Calculated properties

compound & symmetry & system & theory & remark & m_e* [m₀] \\
\hline
Mg4CdS5 & I-4m2 & - & PW91 & - & 0.25 \\
tetragonal AsB8P3Sb4 & I-4m2 & - & GGA-PBEsol & - & 0.31 \\
monoclinic BiSb5Te9 & Cm & atomically thin sheet, 2 layers & r2SCAN+D3(BJ) & - & 0.10 \\
tetragonal HfO8Zr3 & I-42m & - & r²SCAN & - & 0.84 \\
Ga3Al2As4P & Cm & - & GGA-PBE & - & 0.06 \\
AlGaCl6 & C2 & - & r2SCAN+rVV10 & doubtful & 2.28 \\
monoclinic Ga2In2S3Se & Pm & - & GGA-PBE & - & 0.25 \\
monoclinic Al7As2InP6 & C2 & - & GGA-PBE & - & 0.37 \\
HgSbSe2S & - & sheet & GGA-PBE & - & 0.22 \\
monoclinic Ca6Ge2OS & C2/m & - & DFT-LDA & - & 0.21 \\
CdHg2ZnS4 & Cm & - & GGA-PBE & - & 0.05 \\
monoclinic AgH8Li2N4Na & C2 & - & revPBE & - & 0.58 \\